DFT results

We ran GGA-PBEsol on a neutral Sr vacancy in tetragonal Sr2ZrTiO6 in I4/m, tetragonal (simulation box of 40 atoms) (remark: doubtful) and found that its net spin magnetisation per cell is 0.437 Bohr magnetons and its largest local magnetic moment (spin contribution) is 0.032 Bohr magnetons.
We ran PET-MAD-S 1.6 (machine-learned potential) on the (110) surface of galena (PbS) in Fm-3m (8.5 Å film) and found that its γ_surf is 0.29 J/m^2.
We ran LAK on neutral Hf on the Ta site in cubic HfTa3C4 in Pm-3m, cubic (pure-element reservoirs, 32-atom supercell) (remark: doubtful: it includes the strain energy of another functional's geometry) and found that its formation energy is -0.93 eV.
We ran RPBE on the (100) surface plane of orthorhombic InGaN2 in Pmn2_1, orthorhombic (film thickness 6.7 Å) (remark: doubtful: it includes the strain energy of another functional's geometry) and found that its γ_surf is 1.17 J/m^2.
When the (010) surface plane of orthorhombic WMo in Cmmm, orthorhombic (film thickness 8.9 Å) is calculated with rev-vdW-DF2, the density of electronic states g(E) within roughly 0.2 eV on either side of the Fermi level is 0.833 states/eV per atom.
When the (0001) surface of hcp Cu in P63/mmc (10.3 Å film) is calculated with GGA-PBEsol, the density of electronic states g(E) within roughly 0.2 eV on either side of the Fermi level is 0.356 states/eV per atom.
When monoclinic Cu2InGaW4O16 in C2, monoclinic is calculated with GGA-PBEsol, the heat of formation is -1.86 eV/atom.
When the (11-20) surface plane of rhombohedral PtCuAl4 in R-3m, rhombohedral (film thickness 4.1 Å) is calculated with GGA-PBEsol, the mean nearest-neighbor separation is 2.459 Å, the film thickness t from the outermost nuclear positions is 2.084 Å and the min. internuclear distance is 2.444 Å.